Simulation summary

| crystal | symmetry | system | method | remark | result |
|---|---|---|---|---|---|
| ZnGa2S2Se2 | P1 | - | GGA-PBEsol | - | K_0 46 GPa |
| ZnO | R3m | neutral zinc-site vacancy (site 3 of 3), supercell of 24 atoms, under oxygen-rich conditions | MACE-MPA-0+D3(BJ) (machine-learned potential) | - | E_form 2.02 eV |
| Cs2Al2As2O9 | P-1 | phosphorus substituting for arsenic, 1-in-8 replacement | r2SCAN meta-GGA | doubtful: the cell isn't fully relaxed | substitution energy E_sub -4.03 eV |
| Mg3ZnAl3 | P63/m | (10-10) surface, 13.7 Å film | HSE06 hybrid DFT | doubtful: it includes the strain energy of another functional's geometry | surface energy 0.91 J m⁻² |
| Zr4CoAg | P4/mmm | - | GGA-PBEsol | - | magnetization M 0.09 Bohr magnetons per atom |
| Mn6Co5Ge | Cmmm | - | GGA-PBEsol | - | volume per atom 11.5 Å^3/atom |
| Ti4TaRu3Al2 | P4mm | neutral aluminum-site vacancy (next to 4 Al, 2 Ru and 8 Ti), supercell of 40 atoms | BEEF-vdW | - | average DOS within approximately ±0.4 eV of the Fermi level 0.843 states/eV per atom |
| Cu2ZnSnS4 | Pmn21 | tantalum substituting for tin, 1-in-4 replacement | r2SCAN+rVV10 | doubtful: it includes the strain energy of another functional's geometry | substitution energy E_sub -0.54 eV |
| ordered Ge2.5Si4.5C | Pm | - | LAK | - | computed energy gap between occupied and unoccupied states 0.000 eV |
| Fe5Pt2PdNi2 | P4mm | molybdenum substituting for iron (next to 4 Fe and 8 Ni), 20% Mo doping | r2SCAN meta-GGA | - | a 2.674 angstrom; length of lattice vector c 18.45 angstrom; average distance from the dopant site to its 12 nearest neighbors 2.658 angstrom; volume change per atom 2.637 % |
| GeSi3C3Sn | Amm2 | (010) facet, 17.2 Å slab | r2SCAN+SOC | - | WF 4.95 eV |
| Zr6Fe7 | R-3m | (10-11) facet, 8.5 Å slab | GGA-PBEsol | - | average DOS within approximately ±0.2 eV of the Fermi level 1.276 states/eV per atom; spin polarization near the Fermi level -12.79 %; largest single-site spin moment (m_max) 2.134 Bohr magnetons |
| CsRbCdNiF6 | F-43m | - | PBEsol+U+SOC | not the ground state | largest single-site spin moment (m_max) 1.856 Bohr magnetons; largest orbital moment magnitude on any atom 0.213 Bohr magnetons |
| Cr2GaC MAX phase | - | - | HSE06 hybrid DFT | - | average DOS within approximately ±0.4 eV of the Fermi level 0.343 states/eV per atom |
| AgCu2 | Fd-3m | neutral antisite copper on the silver sublattice, supercell of 48 atoms, under copper-rich conditions | PET-OMat-S (machine-learned potential) | - | E_form 0.55 eV |
| Co2PtNi | I4/mmm | - | GGA-PBEsol | without LO-TO splitting | highest-frequency Γ mode without LO–TO splitting 257 1/cm |
| Pt | - | (311) facet, 3.5 Å slab | r2SCAN meta-GGA | - | average nearest-neighbor distance 2.647 angstrom; z_max − z_min of the slab's atomic positions 2.150 angstrom; minimum distance between any two atoms 2.645 angstrom |
| Sc6As2S | C2/m | - | AM05 | - | average DOS within approximately ±0.4 eV of the Fermi level 0.961 states/eV per atom |
| Zr3Pd5 | P4/mmm | (110) facet, 12.2 Å slab | r2SCAN meta-GGA | - | surface energy 1.54 J m⁻² |
| Y6Ir3CoNi2Zn3 | Imm2 | - | GGA-PBEsol | - | average DOS within approximately ±0.4 eV of the Fermi level 0.663 states/eV per atom; formation energy referenced to the Imm2 phases of Y2IrCoZn and Y2IrNiZn -0.017 meV/atom |
| BiGaSe3 | P21/m | (010) surface, 11.7 Å film | DFT-LDA | doubtful: it includes the strain energy of another functional's geometry | surface energy 0.30 J m⁻² |
| FeCo5 | P-3m1 | (10-10) facet, 13.6 Å slab | HSE06 hybrid DFT | doubtful: the cells may differ in a second way, such as a distortion that only some of them made, so their differences needn't come from the stated change | WF 4.68 eV |
| InS | R-3m | sheet, 4 layers | r2SCAN+D3(BJ) | - | CBM effective mass 0.21 m_e |
| HP2-SiS2 | P21/c | - | DFT-LDA | - | computed largest spacing between adjacent energy levels near the Fermi level 2.721 eV; computed energy gap between occupied and unoccupied states 2.721 eV |